Simulation summary

WMoN2 (P6_3/mmc, #194), +0.75% biaxial strain parallel to (0001) / PBE / lowest ω_opt(Γ) (< 0 if imaginary): 74.04 cm⁻¹
Cd2SeTe (R3m, #160), +1.5% biaxial strain parallel to (0001) / vdW-DF2 / lowest ω_opt(Γ) (< 0 if imaginary): 27.33 cm⁻¹
high quartz (silicon dioxide), -0.8% biaxial strain parallel to (0001) / PBEsol / lowest ω_opt(Γ) (< 0 if imaginary): -77.86 cm⁻¹
MgCuNF (P3m1, #156) / PBEsol / lowest ω_opt(Γ) (< 0 if imaginary): -122.9 cm⁻¹
Ge3C (Pmn2_1, #31) / PET-OMAD-S (machine-learned potential) / lowest ω_opt(Γ) (< 0 if imaginary): 66.81 cm⁻¹
Hf4CoIr3Sb4 (P-43m) / MACE-MPA-0 (machine-learned potential) / lowest ω_opt(Γ) (< 0 if imaginary): 81.63 cm⁻¹
Cd5S3Se2 (R3m), -1% biaxial strain in the (0001) plane / PBEsol / lowest ω_opt(Γ) (< 0 if imaginary): 24.36 cm⁻¹
BaHgS2 (R-3m, #166) / PBEsol / lowest ω_opt(Γ) (< 0 if imaginary): 59.39 cm⁻¹
defect chalcopyrite HgAl2Se4 (I-4), +3% biaxial strain in the (110) plane / PBEsol / lowest ω_opt(Γ) (< 0 if imaginary): 46.70 cm⁻¹
MgHfTiO5 (Amm2, #38) / PBEsol / lowest ω_opt(Γ) (< 0 if imaginary): 82.52 cm⁻¹
Hg4SSe3 (Cm, #8) / LDA / lowest ω_opt(Γ) (< 0 if imaginary): 19.10 cm⁻¹
hcp Cd (P63/mmc), +2.25% uniaxial strain along [11-20] / PET-MAD-S 1.6 (machine-learned potential) / lowest ω_opt(Γ) (< 0 if imaginary): 31.71 cm⁻¹